Formula, Space group, Method, Result
Rb₂AgPuBr₆, P2₁/c, r²SCAN+U, Rb 4p orbital occupancy per atom 6.0; Rb 4p-band center vs. VBM (occupied states) -10.07 eV; Ag 4d orbital occupancy per atom 9.9; Ag 4d-band center vs. VBM (occupied states) -2.18 eV; Pu 6d orbital occupancy per atom 1.9; Pu 5f orbital occupancy per atom 5.3
La3Al2Sn2, Immm, r²SCAN, Sn 5s orbital occupancy per atom 1.3; Sn 5s-band center vs. EF (occupied states) -7.60 eV; Sn 5p orbital occupancy per atom 2.9; Sn 5p-band center vs. EF (occupied states) -2.18 eV
Ba₂MgAl₂, C2/m, r²SCAN, Ba 5p orbital occupancy per atom 6.0; Ba 5p-band center vs. EF (occupied states) -14.03 eV; Al 3p orbital occupancy per atom 3.1; Al 3p-band center vs. EF (occupied states) -1.34 eV
Ba₃Ti₂O₆, I4/mmm, r²SCAN+U, Ba 5p orbital occupancy per atom 5.9; Ba 5p-band center vs. EF (occupied states) -13.99 eV; Ti 3d orbital occupancy per atom 2.1; Ti 3d-band center vs. EF (occupied states) -4.72 eV; O 2p orbital occupancy per atom 5.1; O 2p-band center vs. EF (occupied states) -5.28 eV
In₄BiTe₂, I4₁/amd, r²SCAN+rVV10, In 5s orbital occupancy per atom 1.5; In 5s-band center vs. EF (occupied states) -4.46 eV; In 5p orbital occupancy per atom 1.5; Bi 6s orbital occupancy per atom 1.7; Bi 6s-band center vs. EF (occupied states) -10.80 eV; Bi 6p orbital occupancy per atom 3.2
Hf₂MnCo₂, Immm, r²SCAN, Hf 5d orbital occupancy per atom 3.1; Hf 5d-band center vs. EF (occupied states) -2.39 eV; Mn 3d orbital occupancy per atom 5.6; Mn 3d-band center vs. EF (occupied states) -2.70 eV; Co 3d orbital occupancy per atom 7.9; Co 3d-band center vs. EF (occupied states) -2.04 eV
Cs₂RuTe₃O₁₂, R3̄m, r²SCAN, Te 5p orbital occupancy per atom 1.2; Te 5p-band center vs. VBM (occupied states) -7.16 eV; O 2p orbital occupancy per atom 4.9; O 2p-band center vs. VBM (occupied states) -3.87 eV
glaserite-type K₃TmV₂O₈, -, r²SCAN, K 3p orbital occupancy per atom 6.0; K 3p-band center vs. VBM (occupied states) -11.37 eV; Tm 5d orbital occupancy per atom 1.2; Tm 5d-band center vs. VBM (occupied states) -2.58 eV; V 3d orbital occupancy per atom 3.0; V 3d-band center vs. VBM (occupied states) -2.78 eV
Zr2Zn, I4/mcm, r²SCAN, Zr 4d orbital occupancy per atom 3.3; Zr 4d-band center vs. EF (occupied states) -1.20 eV; Zn 3d orbital occupancy per atom 9.9; Zn 3d-band center vs. EF (occupied states) -7.21 eV
Na2TlHgF8, P-1, r²SCAN, Tl 6s orbital occupancy per atom 0.7; Tl 6s-band center vs. VBM (occupied states) -4.74 eV; Tl 6p orbital occupancy per atom 0.5; Tl 6p-band center vs. VBM (occupied states) -2.73 eV; Hg 5d orbital occupancy per atom 9.5; Hg 5d-band center vs. VBM (occupied states) -4.82 eV
SrRhPdGe₂, I4̄m2, r²SCAN, Ge 4p orbital occupancy per atom 3.0; Ge 4p-band center vs. EF (occupied states) -3.35 eV
alpha-Fe, -, r²SCAN, Fe 3d orbital occupancy per atom 6.8; Fe 3d-band center vs. EF (occupied states) -2.34 eV
K₂ReCl₅F, I4mm, r²SCAN+rVV10, K 3p orbital occupancy per atom 6.0; K 3p-band center vs. VBM (occupied states) -13.00 eV; Re 5d orbital occupancy per atom 4.8; Re 5d-band center vs. VBM (occupied states) -3.30 eV; Cl 3p orbital occupancy per atom 5.5; Cl 3p-band center vs. VBM (occupied states) -3.15 eV
TaPd₄Cu₃, I4/mmm, r²SCAN, Ta 5d orbital occupancy per atom 3.7; Ta 5d-band center vs. EF (occupied states) -3.64 eV; Pd 4d orbital occupancy per atom 9.3; Pd 4d-band center vs. EF (occupied states) -3.57 eV; Cu 3d orbital occupancy per atom 9.8; Cu 3d-band center vs. EF (occupied states) -2.54 eV
YHfCu₄, P4/mmm, r²SCAN, Y 4d orbital occupancy per atom 2.4; Y 4d-band center vs. EF (occupied states) -2.34 eV; Hf 5d orbital occupancy per atom 3.3; Hf 5d-band center vs. EF (occupied states) -2.78 eV; Cu 3d orbital occupancy per atom 9.7; Cu 3d-band center vs. EF (occupied states) -3.46 eV
Ti₃MnRh₂Al₃, P6̄2m, r²SCAN, Ti 3d orbital occupancy per atom 2.9; Ti 3d-band center vs. EF (occupied states) -2.04 eV; Mn 3d orbital occupancy per atom 6.0; Mn 3d-band center vs. EF (occupied states) -1.75 eV; Rh 4d orbital occupancy per atom 8.4; Rh 4d-band center vs. EF (occupied states) -3.10 eV